Computed values

With DFT-r2SCAN, we obtain for TiTaRu2 in P4/mmm (remark: doubtful: it includes the strain energy of another functional's geometry) a formation energy from the elements of -0.60 eV per atom. With DFT-PBEsol, we obtain for a (010)-oriented Al$_{2}$GaIn$_{2}$P$_{5}$ surface in #8 (8.0 Å thick film) an ionization potential (IP) of 5.41 eV. With DFT-PBEsol, we obtain for P at the S position (next to 1 Nb and 2 W) in a sheet of WNbS$_{4}$ (P doping level: 12.5%) an out-of-plane distance between the outermost atoms of 3.142 angstrom, a ⟨d⟩ from the doped site to its 3 NNs of 2.426 angstrom and a per-atom area change ΔA/A$_{0}$ of 0.252 %. With DFT-r2SCAN, we obtain for Cd$_{2}$Mg$_{2}$S$_{2}$TeSe in #6 (remark: doubtful: it includes the strain energy of another functional's geometry) an excess enthalpy over a mechanical mixture of Pm Cd$_{4}$S$_{2}$TeSe and Pm Mg$_{4}$S$_{2}$TeSe of 0.577 meV atom⁻¹. With DFT-PBE, we obtain for a (100)-oriented Al$_{6}$P$_{3}$As$_{2}$Sb surface in #5 (6.0 Å thick film) a CBM depth below vacuum of 5.12 eV. With SevenNet-l3i5+D3(BJ) (machine-learned potential), we obtain for C at the N position in wurtzite aluminum nitride ((0001)-oriented, in-plane biaxial strain of +2.4%, 1 of 24 sites doped) an energy of substitution of 4.46 eV. Calculations on VCrAs2 in Pmc21 with MACE-MPA-0 (machine-learned potential) yield a formation energy from the elements of -0.33 eV per atom. With HSE06@PBE, we obtain for CaMgCl$_{4}$ in #10 a calculated band gap E$_{g}$ of 6.42 eV. Calculations on a (11$\bar{2}$0)-oriented cobalt(II) telluride surface in #194 (3.9 Å thick film) with DFT-PBEsol yield a work function φ of 4.30 eV. With PET-OMat-S (machine-learned potential), we obtain for Co3Cu in P-6m2 a single-crystal elastic constant C44 of 60.36 GPa. With DFT-PBEsol, we obtain for SnGeSi$_{4}$ in #2 an average volume per atom of 22.5 A^3/atom. With RPBE+D3, we obtain for a neutral N vacancy (site 1 of 4) in GeSi2N4 in Cc (28-atom cell, from the pure elements) (remark: doubtful: it includes the strain energy of another functional's geometry) an energy of formation of 3.81 eV.